Relaxed structures from a DFT study of these cases:
- MoCl5 adsorbed on a full inhibitor layer of butanethiol (bound by BuSH → C4H9S* + ½ H2; 5.3 per nm²) on W(110), with half a layer of O in threefold hollows (2×1)
- the reaction [C4H9S]* + MoCl5 → Cl* + [C4H9S]MoCl4 at a full inhibitor layer of butanethiol (bound by BuSH → C4H9S* + ½ H2; 5.3 per nm²) on W(110), with half a layer of O in threefold hollows (2×1)
- the reaction MoCl5 → MoCl4* + Cl* at a full inhibitor layer of butanethiol (bound by BuSH → C4H9S* + ½ H2; 5.3 per nm²) on W(110), with half a layer of O in threefold hollows (2×1)
- MoCl5 adsorbed on a full inhibitor layer of butanethiol (bound by BuSH → C4H9S* + ½ H2; 5.3 per nm²), less one molecule per cell, on W(110), with half a layer of O in threefold hollows (2×1)
- the reaction [C4H9S]* + MoCl5 → Cl* + [C4H9S]MoCl4* at a full inhibitor layer of butanethiol (bound by BuSH → C4H9S* + ½ H2; 5.3 per nm²), less one molecule per cell, on W(110), with half a layer of O in threefold hollows (2×1)
- the reaction MoCl5 → MoCl4* + Cl* at a full inhibitor layer of butanethiol (bound by BuSH → C4H9S* + ½ H2; 5.3 per nm²), less one molecule per cell, on W(110), with half a layer of O in threefold hollows (2×1)

They can include metastable forms and reference structures, such as a clean host or a free molecule. Learned potentials proposed many of the starting structures, and made any amorphous part.

A slab (C32Cl5H72MoO12S8W96, net moment 2.4 μB), relaxed in r2SCAN+rVV10 with the first 48 atoms held:
226
Lattice="13.7798 0 0 -3.9889 12.308 0 0 0 30" pbc="T T F"
W 4.714 0.513 6
W 11.604 0.513 6
W 0.363 1.538 6
W 7.253 1.538 6
W 2.901 2.564 6
W 9.791 2.564 6
W 5.439 3.59 6
W 12.329 3.59 6
W 1.088 4.615 6
W 7.978 4.615 6
W 3.626 5.641 6
W 10.516 5.641 6
W -0.725 6.667 6
W 6.165 6.667 6
W 1.813 7.692 6
W 8.703 7.692 6
W -2.538 8.718 6
W 4.351 8.718 6
W 0 9.744 6
W 6.89 9.744 6
W 2.538 10.77 6
W 9.428 10.77 6
W -1.813 11.795 6
W 5.077 11.795 6
W 0 0 8.235
W 6.89 0 8.235
W 2.538 1.026 8.235
W 9.428 1.026 8.235
W 5.077 2.051 8.235
W 11.967 2.051 8.235
W 0.725 3.077 8.235
W 7.615 3.077 8.235
W 3.264 4.103 8.235
W 10.154 4.103 8.235
W -1.088 5.128 8.235
W 5.802 5.128 8.235
W 1.45 6.154 8.235
W 8.34 6.154 8.235
W 3.989 7.18 8.235
W 10.879 7.18 8.235
W -0.363 8.205 8.235
W 6.527 8.205 8.235
W 2.176 9.231 8.235
W 9.066 9.231 8.235
W -2.176 10.257 8.235
W 4.714 10.257 8.235
W 0.363 11.282 8.235
W 7.253 11.282 8.235
W 11.591 0.53 10.445
W 1.075 4.628 10.45
W 4.336 8.734 10.443
W 4.717 0.52 10.478
W 0.344 1.56 10.466
W 7.232 1.553 10.517
W 2.903 2.569 10.454
W 9.793 2.565 10.465
W 5.429 3.6 10.502
W 12.317 3.597 10.475
W 7.981 4.623 10.48
W 3.605 5.666 10.463
W 10.496 5.652 10.509
W -0.723 6.666 10.466
W 6.169 6.674 10.454
W 1.798 7.696 10.474
W 8.692 7.702 10.506
W -2.54 8.723 10.471
W -0.017 9.748 10.504
W 6.875 9.77 10.461
W 2.539 10.771 10.462
W 9.428 10.776 10.454
W -1.825 11.798 10.505
W 5.063 11.802 10.47
W 2.485 0.944 12.641
W 0.729 3.02 12.636
W 5.749 5.043 12.639
W 3.991 7.141 12.626
W 7.253 11.24 12.624
W 13.627 0.008 12.691
W 6.841 0.052 12.678
W 11.893 2.057 12.733
W 7.636 3.071 12.723
W 3.105 4.116 12.694
W 10.107 4.163 12.679
W 1.375 6.151 12.747
W 10.886 7.17 12.714
W -0.422 8.248 12.654
W 6.371 8.229 12.684
W 2.224 9.229 12.745
W 9.015 9.16 12.664
W 4.635 10.266 12.723
W 0.374 11.272 12.715
W 9.488 1.028 12.75
W -1.022 5.129 12.763
W -2.336 10.278 12.801
W 4.889 2.088 12.856
W 8.164 6.192 12.859
O 0.923 1.389 13.847
O 4.175 5.516 13.82
O 7.422 9.612 13.831
O 7.856 1.351 13.872
O -0.81 3.364 13.86
O 6.041 3.448 13.885
O 11.127 5.469 13.875
O 2.451 7.481 13.858
O 9.314 7.555 13.9
O 0.577 9.544 13.851
O -1.231 11.631 13.866
O 5.715 11.573 13.851
S 5.367 0.382 14.539
S 8.653 4.487 14.562
S 6.596 6.907 14.717
Cl -1.836 8.488 14.67
S 9.91 10.899 14.676
S 10.618 1.877 14.815
S 3.364 2.837 14.764
S 0.11 5.963 14.844
S 3.338 10.144 14.785
H 1.008 3.765 15.391
H 4.155 7.946 15.429
H 7.486 11.969 15.364
C 11.167 0.53 15.942
H 5.334 3.654 15.922
H 4.043 4.833 15.905
H 1.339 0.235 15.953
C 0.631 4.604 15.971
H 8.52 7.701 15.986
C 3.835 8.833 15.975
H 7.187 8.843 15.993
H -1.88 10.95 16.031
H 7.19 0.398 16.083
C 4.264 3.78 16.084
H 10.522 4.591 16.059
C 7.441 7.789 16.112
C -2.832 11.476 16.103
C 6.152 0.714 16.173
H 12.441 3.833 16.235
C 9.465 4.813 16.191
H 6.123 1.8 16.278
H 1.769 8.35 16.27
H 5.208 12.117 16.313
H 9.355 5.887 16.35
H 12.048 0.925 16.453
H 1.462 5.022 16.544
H 4.697 9.232 16.518
C 10.051 0.16 16.903
C -0.509 4.156 16.87
C 2.661 8.515 16.884
H 3.173 6.448 17.049
H 0.287 2.179 17.12
H 9.01 2.929 17.089
H 1.505 11.222 17.122
H 4.336 0.222 17.227
C 8.816 3.988 17.282
H 7.727 4.11 17.255
H 6.834 10.513 17.301
C 1.418 12.302 17.276
H 7.093 6.121 17.43
C 6.927 7.204 17.414
H 9.942 10.1 17.412
C -3.555 11.159 17.397
H 9.717 1.04 17.463
C 3.821 3.331 17.463
H -0.868 4.991 17.481
H 5.841 7.335 17.462
H 2.446 9.366 17.54
H 9.296 11.731 17.456
H 3.925 2.246 17.569
H 2.757 3.545 17.602
C 2.927 7.275 17.726
C -0.087 2.988 17.761
C 6.487 11.376 17.878
H 0.84 6.778 18
Cl -2.172 7.626 18.011
H 11.662 2.274 18.065
H 4.48 10.645 18.282
H 0.754 3.291 18.395
H 5.686 3.774 18.441
H 4.561 5.112 18.427
H 3.813 7.433 18.353
H 7.35 11.717 18.46
H 1.583 0.213 18.613
H 7.049 0.218 18.642
C 5.968 0.385 18.64
C 12.564 2.48 18.649
C 4.625 4.027 18.56
H 10.443 4.374 18.634
C 1.745 6.898 18.605
C 7.567 7.831 18.649
H 7.464 8.919 18.605
H -1.764 10.884 18.558
C -2.694 11.462 18.62
C 9.348 4.387 18.656
H 8.644 7.632 18.65
H 5.83 1.461 18.789
C 5.373 10.963 18.829
H 9.064 5.423 18.865
H 1.919 5.964 19.142
H 12.849 1.561 19.165
H 1.55 7.674 19.349
H 12.302 3.217 19.409
H 5.68 10.138 19.475
H 5.083 11.795 19.476
H 9.157 2.441 19.593
H 1.493 10.843 19.658
H 7.748 3.482 19.81
C 8.841 3.475 19.763
C 1.33 11.917 19.776
H 0.249 12.079 19.797
C 6.931 7.303 19.929
H 5.855 7.494 19.936
H 10.09 10.064 19.941
C -3.423 11.124 19.914
C 4.152 3.647 19.956
H 7.073 6.222 20.021
H 9.431 11.698 20.005
H 4.224 2.569 20.119
H 3.106 3.931 20.104
Mo -1.642 7.207 20.198
H 9.221 3.786 20.737
H 4.743 4.143 20.728
H 1.733 12.213 20.746
H 7.363 7.769 20.814
H -2.809 11.333 20.79
Cl -0.501 5.355 20.882
Cl -0.589 9.063 20.927
Cl 10.182 7.038 21.306

A slab (C32H72O12S8W96), relaxed in r2SCAN+rVV10 with the first 48 atoms held:
220
Lattice="13.7798 0 0 -3.9889 12.308 0 0 0 27.5" pbc="T T F"
W 4.714 0.513 6
W 11.604 0.513 6
W 0.363 1.538 6
W 7.253 1.538 6
W 2.901 2.564 6
W 9.791 2.564 6
W 5.439 3.59 6
W 12.329 3.59 6
W 1.088 4.615 6
W 7.978 4.615 6
W 3.626 5.641 6
W 10.516 5.641 6
W -0.725 6.667 6
W 6.165 6.667 6
W 1.813 7.692 6
W 8.703 7.692 6
W -2.538 8.718 6
W 4.351 8.718 6
W 0 9.744 6
W 6.89 9.744 6
W 2.538 10.77 6
W 9.428 10.77 6
W -1.813 11.795 6
W 5.077 11.795 6
W 0 0 8.235
W 6.89 0 8.235
W 2.538 1.026 8.235
W 9.428 1.026 8.235
W 5.077 2.051 8.235
W 11.967 2.051 8.235
W 0.725 3.077 8.235
W 7.615 3.077 8.235
W 3.264 4.103 8.235
W 10.154 4.103 8.235
W -1.088 5.128 8.235
W 5.802 5.128 8.235
W 1.45 6.154 8.235
W 8.34 6.154 8.235
W 3.989 7.18 8.235
W 10.879 7.18 8.235
W -0.363 8.205 8.235
W 6.527 8.205 8.235
W 2.176 9.231 8.235
W 9.066 9.231 8.235
W -2.176 10.257 8.235
W 4.714 10.257 8.235
W 0.363 11.282 8.235
W 7.253 11.282 8.235
W 1.072 4.626 10.448
W -2.546 8.721 10.442
W 4.718 0.519 10.479
W 11.592 0.53 10.451
W 7.233 1.549 10.513
W 0.342 1.557 10.476
W 2.903 2.572 10.459
W 9.794 2.563 10.471
W 5.431 3.6 10.504
W 12.319 3.592 10.471
W 7.982 4.621 10.482
W 3.609 5.667 10.463
W 10.496 5.655 10.508
W -0.728 6.666 10.454
W 6.172 6.677 10.459
W 1.801 7.693 10.479
W 8.687 7.702 10.507
W 4.334 8.735 10.451
W -0.013 9.741 10.497
W 6.873 9.77 10.468
W 2.534 10.765 10.472
W 9.422 10.778 10.45
W -1.823 11.799 10.496
W 5.062 11.801 10.475
W 2.488 0.962 12.643
W 0.727 3.038 12.65
W 5.754 5.051 12.641
W 3.998 7.15 12.63
W 7.257 11.229 12.631
W 13.622 0.002 12.7
W 6.847 0.058 12.681
W 11.91 2.061 12.739
W 7.634 3.069 12.732
W 3.1 4.139 12.692
W 10.117 4.155 12.681
W -1.039 5.138 12.739
W 1.375 6.178 12.713
W 10.898 7.166 12.676
W 6.393 8.231 12.704
W -0.495 8.276 12.65
W 9.055 9.159 12.667
W -2.278 10.268 12.715
W 4.622 10.261 12.736
W 0.392 11.28 12.725
W 9.498 1.021 12.758
W 2.203 9.219 12.768
W 4.895 2.092 12.855
W 8.158 6.181 12.871
O 4.195 5.528 13.826
O 7.448 9.614 13.839
O -1.236 11.616 13.827
O 7.867 1.345 13.885
O 0.925 1.38 13.851
O -0.791 3.399 13.884
O 6.033 3.453 13.889
O 11.111 5.492 13.861
O 2.453 7.462 13.862
O 9.383 7.561 13.91
O 0.487 9.523 13.872
O 5.72 11.563 13.861
S 5.365 0.38 14.536
S 8.649 4.462 14.541
S 10.037 10.77 14.639
S -0.019 6.214 14.724
S 10.648 1.871 14.823
S 3.345 2.85 14.765
S 6.635 6.926 14.756
S 3.331 10.115 14.812
H 7.544 11.968 15.348
H 1.107 4.19 15.408
H 4.114 7.897 15.452
H 1.447 0.107 15.918
C 11.241 0.531 15.935
H 5.344 3.547 15.937
H 4.151 4.825 15.87
C 0.628 4.997 15.961
H 8.617 7.646 15.951
C 3.852 8.806 15.993
H 7.357 8.864 15.972
H -1.752 10.831 16.002
H 7.127 0.236 16.146
C 4.286 3.762 16.076
C 7.549 7.798 16.108
C -2.71 11.346 16.073
C 6.112 0.629 16.202
H -1.271 4.062 16.197
H 10.404 4.331 16.161
C 9.366 4.651 16.23
H 6.156 1.712 16.334
H 12.139 0.925 16.419
H 9.333 5.722 16.438
H 1.811 8.317 16.4
H 5.284 12.147 16.362
H 1.397 5.529 16.526
H 4.753 9.185 16.484
C -0.481 4.454 16.845
C 10.152 0.167 16.929
H 8.602 2.777 16.919
C 2.719 8.546 16.971
H 0.468 2.549 17.097
H 1.257 11.175 17.054
H 4.232 0.289 17.194
C 8.564 3.83 17.219
H 7.509 4.125 17.178
H 3.266 6.506 17.329
H 6.934 10.511 17.29
C 1.281 12.251 17.258
H 10.134 9.969 17.433
C -3.431 11.042 17.369
H 9.382 11.553 17.387
H 9.853 1.052 17.504
C 3.789 3.381 17.456
H -0.92 5.256 17.452
H 7.109 6.187 17.471
C 7.064 7.281 17.451
H 3.79 2.293 17.58
H 2.75 3.699 17.577
H 6.007 7.536 17.585
H 2.508 9.453 17.551
C 0.03 3.326 17.739
C 3.028 7.396 17.922
C 6.597 11.369 17.882
H 11.87 2.398 18.02
H 0.956 6.892 18.322
H 4.608 10.6 18.283
H 0.842 3.695 18.374
H 5.685 3.685 18.409
H 4.659 5.1 18.426
H 1.598 0.236 18.506
C 4.649 4.012 18.548
H 8.921 7.527 18.512
H 3.932 7.626 18.5
H -1.632 10.964 18.539
H 7.466 11.701 18.461
C 12.724 2.724 18.619
H 10.17 3.746 18.633
C 9.106 3.994 18.636
C 7.874 7.834 18.621
H 7.876 8.928 18.585
C -2.603 11.47 18.576
C 5.83 0.21 18.651
H 2.877 12.163 18.691
H 5.876 1.293 18.817
C 5.489 10.938 18.834
H 9.042 5.048 18.928
C 1.876 7.101 18.874
H 13.093 1.858 19.175
H 8.385 2.077 19.349
H 12.357 3.453 19.346
H 2.091 6.24 19.51
H 1.679 7.956 19.526
H 5.812 10.121 19.483
H 5.18 11.768 19.475
H 0.969 10.778 19.608
C 8.38 3.126 19.656
H 7.336 3.429 19.766
C 1.025 11.861 19.754
H 0.002 12.244 19.765
C 4.177 3.647 19.948
C -3.297 11.16 19.896
H 7.33 6.267 20.022
C 7.326 7.359 19.96
H 10.29 10.089 19.991
H 9.521 11.674 19.964
H 4.213 2.566 20.106
H 3.144 3.967 20.108
H 6.291 7.688 20.094
H 8.849 3.192 20.639
H 4.794 4.118 20.716
H 1.462 12.044 20.737
H 7.909 7.745 20.798
H -2.693 11.47 20.75

A slab (C32Cl5H72MoO12S8W96, net moment 2.7 μB), relaxed in r2SCAN+rVV10 with the first 48 atoms held:
226
Lattice="13.7798 0 0 -3.9889 12.308 0 0 0 30" pbc="T T F"
W 4.714 0.513 6
W 11.604 0.513 6
W 0.363 1.538 6
W 7.253 1.538 6
W 2.901 2.564 6
W 9.791 2.564 6
W 5.439 3.59 6
W 12.329 3.59 6
W 1.088 4.615 6
W 7.978 4.615 6
W 3.626 5.641 6
W 10.516 5.641 6
W -0.725 6.667 6
W 6.165 6.667 6
W 1.813 7.692 6
W 8.703 7.692 6
W -2.538 8.718 6
W 4.351 8.718 6
W 0 9.744 6
W 6.89 9.744 6
W 2.538 10.77 6
W 9.428 10.77 6
W -1.813 11.795 6
W 5.077 11.795 6
W 0 0 8.235
W 6.89 0 8.235
W 2.538 1.026 8.235
W 9.428 1.026 8.235
W 5.077 2.051 8.235
W 11.967 2.051 8.235
W 0.725 3.077 8.235
W 7.615 3.077 8.235
W 3.264 4.103 8.235
W 10.154 4.103 8.235
W -1.088 5.128 8.235
W 5.802 5.128 8.235
W 1.45 6.154 8.235
W 8.34 6.154 8.235
W 3.989 7.18 8.235
W 10.879 7.18 8.235
W -0.363 8.205 8.235
W 6.527 8.205 8.235
W 2.176 9.231 8.235
W 9.066 9.231 8.235
W -2.176 10.257 8.235
W 4.714 10.257 8.235
W 0.363 11.282 8.235
W 7.253 11.282 8.235
W 11.591 0.528 10.439
W 4.337 8.731 10.442
W 4.718 0.52 10.484
W 7.227 1.545 10.523
W 0.345 1.565 10.462
W 2.902 2.571 10.457
W 9.788 2.561 10.465
W 5.428 3.6 10.501
W 12.319 3.601 10.477
W 1.076 4.634 10.456
W 7.98 4.62 10.478
W 3.602 5.667 10.47
W 10.495 5.65 10.503
W -0.722 6.665 10.466
W 6.167 6.673 10.455
W 1.8 7.696 10.477
W 8.69 7.702 10.502
W -2.541 8.723 10.47
W -0.015 9.751 10.501
W 6.877 9.767 10.46
W 2.537 10.771 10.463
W 9.428 10.775 10.451
W -1.825 11.802 10.503
W 5.063 11.8 10.473
W 2.481 0.947 12.643
W 0.725 3.022 12.635
W 5.745 5.049 12.641
W 3.99 7.146 12.639
W -0.411 8.245 12.642
W 7.255 11.245 12.625
W 6.832 0.042 12.71
W 13.625 0.012 12.681
W 11.886 2.048 12.72
W 7.638 3.077 12.729
W 3.103 4.118 12.703
W 10.108 4.162 12.667
W 10.881 7.165 12.707
W 6.37 8.229 12.688
W 2.224 9.218 12.739
W 9.013 9.167 12.667
W 4.643 10.277 12.699
W 0.371 11.268 12.719
W 9.48 1.018 12.75
W -1.024 5.133 12.772
W 1.361 6.16 12.778
W -2.334 10.285 12.786
W 4.887 2.1 12.86
W 8.163 6.191 12.851
O 0.918 1.39 13.849
O -0.839 3.353 13.843
O 4.175 5.521 13.816
O 0.58 9.538 13.84
O 7.407 9.612 13.827
O 7.853 1.356 13.878
O 6.037 3.454 13.884
O 11.126 5.468 13.877
O 2.452 7.496 13.875
O 9.31 7.556 13.887
O -1.233 11.63 13.863
O 5.72 11.566 13.858
S 8.639 4.459 14.52
S 5.346 0.417 14.553
Cl -1.841 8.476 14.605
S 9.887 10.881 14.635
S 6.611 6.906 14.726
S 3.319 10.269 14.718
S 10.626 1.888 14.797
S 3.377 2.878 14.788
S 0.165 5.829 14.96
H 0.772 3.486 15.307
H 7.388 11.972 15.446
C 11.326 0.631 15.945
H 5.336 3.821 15.87
C 0.656 4.352 15.949
H 3.967 4.921 15.897
H 8.613 7.591 15.938
H 4.075 8.284 15.864
H 5.304 9.593 15.893
H -1.901 11.429 15.911
H 7.333 8.791 16.031
C 4.248 9.349 16.037
H 7.177 0.463 16.096
C 4.268 3.888 16.073
H 10.413 4.366 16.102
C 7.545 7.722 16.109
C -2.966 11.465 16.135
C 6.149 0.817 16.172
H 12.344 0.965 16.169
H 6.152 1.909 16.209
C 9.359 4.618 16.203
H 0.726 0.203 16.251
H 1.625 4.623 16.361
H 9.29 5.681 16.426
H 12.524 3.621 16.591
H 9.457 0.254 16.93
H 8.689 2.707 16.915
C -0.349 4.039 17.045
H 4.305 0.443 17.209
C 10.477 0.553 17.2
C 8.626 3.76 17.208
H 7.561 4.016 17.216
Cl 0.024 9.305 17.184
H -2.957 9.583 17.162
H 1.417 11.398 17.181
C 5.365 0.174 17.291
C -3.341 10.595 17.316
H 7.244 6.046 17.421
Cl 2.31 6.734 17.371
Cl 11.321 6.946 17.378
Mo -0.069 7.02 17.394
C 7.069 7.126 17.418
H 2.635 9.588 17.407
C 3.706 9.801 17.382
H 9.351 10.509 17.399
C 3.912 3.462 17.482
H 5.988 7.252 17.508
H 3.825 10.887 17.477
H 0.652 2.219 17.613
H 4.099 2.398 17.641
H -0.732 4.927 17.585
H 10.4 1.544 17.659
H 2.847 3.618 17.658
H 7.022 10.867 17.783
C 0.232 3.107 18.103
C 7.067 11.876 18.21
H 4.581 5.347 18.264
H 5.769 4.062 18.39
H 4.36 8.039 18.412
H 8.13 12.097 18.362
C 4.702 4.286 18.498
H 8.85 7.595 18.539
H -1.687 11.304 18.486
H 1.066 3.618 18.592
H 10.295 3.718 18.56
C 9.23 3.969 18.596
C 7.769 7.748 18.623
H 7.617 8.834 18.611
C 4.361 9.118 18.578
C -2.764 11.157 18.612
C 5.896 0.571 18.664
H 5.935 1.663 18.747
H 12.147 2.178 18.711
H 5.406 9.432 18.667
H 6.931 0.225 18.763
H 9.195 5.034 18.847
H -3.197 12.148 18.807
C -0.791 2.711 19.157
H 8.552 2.083 19.428
H 5.272 11.773 19.422
C 6.347 11.919 19.548
H -2.553 9.251 19.61
H 4.025 0.392 19.738
C 8.534 3.149 19.671
H 12.6 3.598 19.663
Cl -0.063 6.777 19.698
H 0.981 11.212 19.695
H 7.486 3.442 19.779
H 2.593 8.977 19.806
C -3.016 10.224 19.789
C 1.052 12.298 19.782
H -0.347 2.06 19.913
C 4.253 4.027 19.928
C 7.252 7.17 19.933
C 3.598 9.404 19.864
H 9.692 10.063 19.938
H 10.485 0.577 20.037
H 7.401 6.087 19.968
H 6.181 7.356 20.05
H 3.497 10.478 20.044
H 3.213 4.333 20.064
H 4.329 2.966 20.185
H 6.708 11.142 20.224
H 9.016 3.28 20.641
H 4.858 4.589 20.642
H 4.099 8.968 20.731
H -2.605 10.631 20.715
H 5.452 0.228 20.765
H 7.767 7.603 20.792

A slab (C28ClH63O12S7W96), relaxed in r2SCAN+rVV10 with the first 48 atoms held:
207
Lattice="13.7798 0 0 -3.9889 12.308 0 0 0 30" pbc="T T F"
W 4.714 0.513 6
W 11.604 0.513 6
W 0.363 1.538 6
W 7.253 1.538 6
W 2.901 2.564 6
W 9.791 2.564 6
W 5.439 3.59 6
W 12.329 3.59 6
W 1.088 4.615 6
W 7.978 4.615 6
W 3.626 5.641 6
W 10.516 5.641 6
W -0.725 6.667 6
W 6.165 6.667 6
W 1.813 7.692 6
W 8.703 7.692 6
W -2.538 8.718 6
W 4.351 8.718 6
W 0 9.744 6
W 6.89 9.744 6
W 2.538 10.77 6
W 9.428 10.77 6
W -1.813 11.795 6
W 5.077 11.795 6
W 0 0 8.235
W 6.89 0 8.235
W 2.538 1.026 8.235
W 9.428 1.026 8.235
W 5.077 2.051 8.235
W 11.967 2.051 8.235
W 0.725 3.077 8.235
W 7.615 3.077 8.235
W 3.264 4.103 8.235
W 10.154 4.103 8.235
W -1.088 5.128 8.235
W 5.802 5.128 8.235
W 1.45 6.154 8.235
W 8.34 6.154 8.235
W 3.989 7.18 8.235
W 10.879 7.18 8.235
W -0.363 8.205 8.235
W 6.527 8.205 8.235
W 2.176 9.231 8.235
W 9.066 9.231 8.235
W -2.176 10.257 8.235
W 4.714 10.257 8.235
W 0.363 11.282 8.235
W 7.253 11.282 8.235
W 1.083 4.621 10.422
W -0.745 6.678 10.438
W 9.419 10.774 10.446
W 4.718 0.524 10.478
W 11.596 0.535 10.454
W 7.236 1.55 10.517
W 0.346 1.561 10.476
W 2.906 2.569 10.459
W 9.793 2.565 10.473
W 5.429 3.603 10.511
W 12.325 3.607 10.482
W 7.978 4.619 10.485
W 3.618 5.664 10.458
W 10.486 5.654 10.51
W 6.166 6.677 10.462
W 1.784 7.697 10.469
W 8.69 7.699 10.515
W -2.54 8.716 10.469
W 4.331 8.73 10.452
W -0.01 9.743 10.5
W 6.874 9.766 10.47
W 2.538 10.762 10.471
W -1.824 11.798 10.498
W 5.065 11.803 10.477
W 2.483 0.973 12.648
W 1.331 6.192 12.596
W 3.97 7.133 12.642
W 7.251 11.224 12.632
W 6.85 0.055 12.679
W 0.74 3.048 12.658
W 7.634 3.064 12.74
W 3.102 4.127 12.693
W 10.108 4.141 12.668
W -1.031 5.093 12.655
W 5.75 5.053 12.653
W 10.915 7.168 12.738
W -0.445 8.217 12.728
W 6.374 8.221 12.701
W 9.055 9.172 12.688
W 4.617 10.247 12.741
W -2.285 10.3 12.695
W 0.387 11.28 12.713
W 9.633 12.302 12.693
W 9.505 1.019 12.769
W 11.912 2.055 12.761
W 2.203 9.222 12.767
W 4.896 2.089 12.858
W 8.173 6.18 12.857
O 0.899 1.377 13.845
O 4.162 5.522 13.83
O 2.33 7.4 13.843
O 7.428 9.598 13.836
O -1.236 11.625 13.83
O 7.873 1.341 13.89
O -0.786 3.466 13.875
O 6.033 3.458 13.899
O 11.205 5.422 13.858
O 9.329 7.544 13.901
O 0.536 9.564 13.876
O 5.712 11.557 13.863
S 5.374 0.375 14.541
S 8.679 4.468 14.556
S 9.992 10.761 14.599
S 6.613 6.886 14.729
S 10.681 1.836 14.844
S 3.318 2.84 14.762
S 3.34 10.058 14.819
Cl -1.658 8.02 14.883
H 4.058 7.803 15.41
H 7.563 11.928 15.374
H 4.231 4.778 15.852
H -1.766 10.792 15.921
C 11.242 0.483 15.962
H 5.308 3.408 16.004
H 8.599 7.53 15.954
C 3.766 8.69 15.97
H 7.378 8.786 15.973
C 4.266 3.713 16.089
H 10.518 4.319 16.087
C 7.536 7.714 16.102
C -2.771 11.173 16.096
H -2.734 12.266 16.13
H 7.122 0.165 16.159
C 6.124 0.598 16.211
C 9.482 4.63 16.216
H 1.676 8.305 16.219
H 6.211 1.677 16.346
H 5.255 12.145 16.321
H 12.122 0.876 16.481
H 9.453 5.695 16.453
H 4.635 9.033 16.539
H 8.695 2.747 16.849
C 10.122 0.107 16.917
C 2.564 8.398 16.853
H 2.972 6.302 16.96
H 1.236 11.167 17.074
H 4.216 0.29 17.159
C 8.722 3.779 17.213
H 10.293 9.466 17.172
H 6.792 10.395 17.177
H 7.68 4.113 17.27
C -3.416 10.55 17.316
C 1.261 12.246 17.258
H 7.025 6.097 17.426
C 7.028 7.193 17.433
H 9.338 10.917 17.43
H 9.846 0.97 17.534
C 3.688 3.409 17.458
H 2.67 3.808 17.536
H 2.383 9.241 17.532
H 3.608 2.326 17.607
H 5.984 7.492 17.581
C 2.744 7.116 17.657
H 0.64 6.638 17.815
C 6.511 11.242 17.813
H 4.479 10.588 18.193
H 3.613 7.215 18.319
H 5.588 3.62 18.43
H 4.638 5.089 18.412
H 8.915 7.371 18.446
H -1.592 10.477 18.444
H 7.403 11.495 18.398
H 10.383 3.443 18.534
C 1.505 6.766 18.47
C 9.357 3.824 18.599
C 4.569 4.006 18.553
C 7.875 7.682 18.603
H 7.889 8.777 18.617
C -2.615 10.845 18.58
C 5.768 0.227 18.664
H -2.536 11.93 18.714
H 2.822 12.21 18.736
H 5.776 1.311 18.827
C 5.386 10.831 18.753
H 9.439 4.866 18.931
H 1.642 5.84 19.032
H 1.269 7.558 19.186
H 8.471 1.974 19.306
H 5.657 9.955 19.347
H 5.138 11.639 19.447
C 8.564 3.018 19.619
H 0.952 10.77 19.615
H 7.552 3.415 19.732
H 10.473 9.128 19.707
C 0.951 11.856 19.746
H -0.089 12.189 19.71
C -3.234 10.212 19.819
H 7.371 6.052 19.941
C 7.369 7.146 19.936
C 4.067 3.692 19.955
H 9.535 10.593 19.99
H 4.029 2.613 20.126
H 3.059 4.084 20.108
H 6.342 7.471 20.123
H 9.038 3.033 20.602
H 4.713 4.129 20.719
H -2.644 10.418 20.714
H 1.34 12.075 20.742
H 7.986 7.487 20.769
